Within r2SCAN, titanium tin carbide (Ti5Sn3C3) (space group R3m, #160) is found to have a calculated band gap of 0.0 eV.

Interstitial He in Zr2C (space group P-3m1) was studied in r2SCAN, where its volume that one added He atom takes up equals 3.4 Å³.

Within PET-MAD, the (110) face of Heusler Rh2MnGe (space group Fm-3m, #225) is found to have a transition-state energy for splitting CH4 by a learned potential, which relaxed the structures of 0.08 eV, an adsorption energy of whole CH4 by a learned potential, which relaxed the structures of -0.30 eV and an energy of CH4's fragments side by side by a learned potential, which relaxed the structures of -0.47 eV.

MgPtSi (space group Pnma) was studied in r2SCAN, where its density equals 8.56 g/cm³, its energy above competing phases equals 2 meV/atom, its cohesive energy equals 4.79 eV/atom and its states at Fermi level equals 0.27 per eV per atom.

Within PBE, the (211) face of CsCl-type YCd is found to have a work function of 3.3 eV.

Within VASP (PBE) and PyCCE, NV⁻ in 3C-SiC with back Sn, 2.48% ¹³C and 1.8% ²⁹Si is found to have a contact coupling a of ¹³C at C1 of 60.1 MHz, a nuclear memories per centre of 0.380, a Ramsey time T2* of 2.19 µs and a Hahn-echo time T2 of 1.46 ms.

GaN: GaN with 1 Al and 2 H added, and 1 Ga removed, in charge state +2, structure 515ce4 was studied in our DFT code (PBEsol), where its energy from the start equals 0.00 eV.

manganese copper arsenide (Mn4Cu3As4) (space group P-42m, #111) was studied in r2SCAN, where its energy of formation equals -0.3 eV per atom.

mercury cobalt sulfide (HgCo2S2) (space group I4/mmm, #139) was studied in PBE, where its largest atomic moment equals 0.46 μB, its magnetisation equals 0.10 T, its size of the spin polarisation at Fermi level equals 41 % and its lead of parallel spins over the best other order equals 0.0 meV per magnetic atom.

Within PBEsol, 20 µm of 3C-BN, doped to 5e15 cm⁻³ is found to have an energy above the binaries of 0.0 meV per atom.

Within r2SCAN+rVV10, Ba2CeAs2H2 (space group R-3m, #166) is found to have a volume of 26 Å³ per atom.

GeSi9C10 (space group Cm, #8) was studied in r2SCAN, where its energy of formation equals -0.2 eV per atom.

actinium oxyiodide (space group P4/nmm, #129) was studied in r2SCAN+rVV10, where its energy of formation equals -3.1 eV per atom.

Within r2SCAN, nickel telluride (Ni3Te2) (space group P2_1/m, #11) is found to have an energy of formation of -0.1 eV per atom.

Within r2SCAN, the (211) surface of PdPtGe (space group Pnma) is found to have a surface energy of 1.2 J/m².

Within r2SCAN, c-sodium thioantimonate is found to have a density of 2.87 g/cm³, an energy above competing phases of 5 meV/atom and a cohesive energy of 3.13 eV/atom.